## YGaO<sub>3</sub> [No. 148], R-3 ordering, 71% unlike pairs
r2SCAN results
energy relative to the R32 order with 71% unlike pairs: -52.17 meV/atom